Computed values

PET-MAD-S 1.6+D3(BJ) (machine-learned potential) gives Sn$_{3}$SrBa$_{2}$O$_{9}$ (P4/mmm, tetragonal) an average volume per atom of 14 Å³ per atom.
CHGNet 0.3.0 (machine-learned potential) predicts that 14H-SiC (P3m1) (+1.5% biaxial strain in the (10-10) plane) has an energy difference ΔE with respect to the unstrained lattice of 4.101 meV/atom and a ⟨σ$_{∥}$⟩ (tension positive) of 4.502 GPa.
r²SCAN gives stannite-type ZnCu$_{2}$GeTe$_{4}$ (under uniaxial strain of +3% in the [001] direction) an energy difference ΔE with respect to the unstrained lattice of 3.634 meV/atom and a uniaxial normal stress (compression negative) of 1.434 GPa.
GGA-PBEsol predicts that TaIrAl2 (I-4m2) has a formation energy of -0.4 eV atom⁻¹.
GFN1-xTB (tight binding) predicts that a free-standing 2D crystal of Zr$_{3}$SSe$_{5}$ has a calculated band-gap energy of 0.7 eV.
GGA-PBEsol predicts that ordered Ba$_{0.5}$Ca$_{0.5}$Mg$_{2}$P$_{2}$ (P2/m, monoclinic) (ε$_{biax}$ = +3% in the (100) plane) has an average volume per atom of 24 Å³ per atom.
GGA-PBEsol predicts that MgScGaO4 (R3m) has a lowest zone-center optical phonon frequency (negative if imaginary) of 120.0 1/cm.
DFT-LDA predicts that ScKF$_{4}$ (I$\bar{4}$m2, tetragonal) (remark: doubtful: it includes the strain energy of another functional's geometry) has a formation energy of -3.6 eV atom⁻¹.